Calculated properties

## trigonal AlB2P3 (P3m1, #156)
PBEsol results
lowest optical phonon at the zone centre (negative if imaginary): 107.6 cm⁻¹

## orthorhombic intermetallic VMnIrNi (Pmmm, #47), -1% [100] uniaxial strain
r2SCAN results
remark: doubtful
volume: 12.7 Å³/atom